UO2I (Cmcm) / r²SCAN+rVV10 / number of 6d electrons per uranium atom in filled states 1.7 / DOS-weighted average of E − E_VBM over occupied U 6d states -4.70 eV / number of 5f electrons per uranium atom in filled states 2.6 / DOS-weighted average of E − E_VBM over occupied U 5f states -2.15 eV / number of 2p electrons per oxygen atom in filled states 4.5 / DOS-weighted average of E − E_VBM over occupied O 2p states -4.20 eV
Rh2Si (Pnma) / r²SCAN / number of 4d electrons per rhodium atom in filled states 8.4 / DOS-weighted average of E − EF over occupied Rh 4d states -3.03 eV / number of 3p electrons per silicon atom in filled states 2.6 / DOS-weighted average of E − EF over occupied Si 3p states -4.75 eV
Sr2ZrSnO6 (Fm-3m, cubic) / r²SCAN / number of 2p electrons per oxygen atom in filled states 5.1 / DOS-weighted average of E − E_VBM over occupied O 2p states -1.87 eV
NaTl2AcBr6 (P21/c, monoclinic) / r²SCAN+rVV10 / number of 6s electrons per thallium atom in filled states 1.9 / DOS-weighted average of E − E_VBM over occupied Tl 6s states -3.19 eV / number of 6p electrons per thallium atom in filled states 0.8 / number of 6d electrons per actinium atom in filled states 1.6 / number of 5f electrons per actinium atom in filled states 0.4 / DOS-weighted average of E − E_VBM over occupied Ac 5f states -1.32 eV
Nb2FeRuAs2 (Pm, monoclinic) / r²SCAN / number of 4d electrons per niobium atom in filled states 4.1 / DOS-weighted average of E − E_VBM over occupied Nb 4d states -2.52 eV / number of 3d electrons per iron atom in filled states 7.1 / DOS-weighted average of E − E_VBM over occupied Fe 3d states -1.61 eV / number of 4d electrons per ruthenium atom in filled states 7.4 / DOS-weighted average of E − E_VBM over occupied Ru 4d states -2.70 eV
YTaPd6 (P4/mmm) / r²SCAN / number of 4d electrons per yttrium atom in filled states 2.0 / DOS-weighted average of E − EF over occupied Y 4d states -3.78 eV / number of 5d electrons per tantalum atom in filled states 3.6 / DOS-weighted average of E − EF over occupied Ta 5d states -4.12 eV / number of 4d electrons per palladium atom in filled states 9.3 / DOS-weighted average of E − EF over occupied Pd 4d states -4.03 eV
Y3Sb2As (P-3m1, trigonal) / r²SCAN+rVV10 / number of 4d electrons per yttrium atom in filled states 2.0 / number of 5s electrons per antimony atom in filled states 1.5 / DOS-weighted average of E − EF over occupied Sb 5s states -9.06 eV / number of 5p electrons per antimony atom in filled states 3.9 / DOS-weighted average of E − EF over occupied Sb 5p states -2.17 eV / number of 4s electrons per arsenic atom in filled states 1.5
LaCeO2Te (I4mm, tetragonal) / r²SCAN / number of 5d electrons per lanthanum atom in filled states 1.4 / DOS-weighted average of E − E_VBM over occupied La 5d states -4.64 eV / number of 4f electrons per lanthanum atom in filled states 0.2 / DOS-weighted average of E − E_VBM over occupied La 4f states -3.88 eV / number of 5d electrons per cerium atom in filled states 1.3 / DOS-weighted average of E − E_VBM over occupied Ce 5d states -4.67 eV
MgNbRh2 (I4/mmm, tetragonal) / r²SCAN / number of 4d electrons per niobium atom in filled states 4.2 / DOS-weighted average of E − EF over occupied Nb 4d states -3.29 eV / number of 4d electrons per rhodium atom in filled states 8.4 / DOS-weighted average of E − EF over occupied Rh 4d states -3.24 eV
KVOF4 (P21/c, monoclinic) / r²SCAN / number of 3p electrons per potassium atom in filled states 6.0 / DOS-weighted average of E − E_VBM over occupied K 3p states -9.28 eV / number of 3d electrons per vanadium atom in filled states 2.7 / DOS-weighted average of E − E_VBM over occupied V 3d states -2.74 eV / number of 2p electrons per oxygen atom in filled states 4.5 / DOS-weighted average of E − E_VBM over occupied O 2p states -1.01 eV
Ba6AuIn (R-3, rhombohedral) / r²SCAN / number of 5p electrons per barium atom in filled states 6.0 / DOS-weighted average of E − E_VBM over occupied Ba 5p states -14.74 eV / number of 5d electrons per gold atom in filled states 9.8 / DOS-weighted average of E − E_VBM over occupied Au 5d states -4.85 eV / number of 5s electrons per indium atom in filled states 1.8 / DOS-weighted average of E − E_VBM over occupied In 5s states -5.07 eV
KSnBr3 (Cmcm) / r²SCAN+rVV10 / number of 3p electrons per potassium atom in filled states 6.0 / DOS-weighted average of E − E_VBM over occupied K 3p states -13.28 eV / number of 5s electrons per tin atom in filled states 2.0 / DOS-weighted average of E − E_VBM over occupied Sn 5s states -5.25 eV / number of 5p electrons per tin atom in filled states 1.4 / number of 4p electrons per bromine atom in filled states 5.5